tetragonal PtIrYSi2 (P4/nmm, #129) was studied in r2SCAN, where its cell volume per atom equals 16.8 Å3/atom. A sheet of MgB2F8 (C2/m) (2 layers) was studied in r2SCAN+D3(BJ), where its E_vac − E_CBM equals 1.88 eV. monoclinic WNbGe4 (C2/m, #12) was studied in optB86b-vdW, where its N(E) within ~0.2 eV of EF equals 0.296 states/eV per atom. a (11-20)-oriented hexagonal AlAgCo2 surface (P-6m2, #187) (film thickness 5.3 Å) was studied in HSE06, where its N(E) within ~0.2 eV of EF equals 0.323 states/eV per atom, its spin polarization near the Fermi level equals -1.16 % and its largest local magnetic moment (spin contribution) equals 2.032 μB. The (101) surface of Mg5Pd (P4/mmm) (12.4 Å film) was studied in r2SCAN+SOC, where its N(E) within ~0.2 eV of EF equals 0.364 states/eV per atom. Within PBEsol, tetragonal Pt3Hf5 (I4/mcm, #140) is found to have a N(E) within ~0.4 eV of EF of 1.056 states/eV per atom. The (110) surface of MnFe2CoNi2 (P4/mmm) (6.9 Å film) was studied in LDA, where its spin polarization near the Fermi level equals -34.55 % and its largest local magnetic moment (spin contribution) equals 3.976 μB. Within r2SCAN, the (100) surface of AgCu3 (P4/nmm) (8.2 Å film) is found to have a computed E_gap of 0.00 eV.